Calculated properties

the elementary step CH$_{2}$OH* → HCHO* + H* on the Al/Cu-terminated θ-CuAl$_{2}$(101) surface was studied in rev-vdW-DF2 (remark: not checked against measurements), where its energy of reaction with all species adsorbed separately equals -0.52 eV.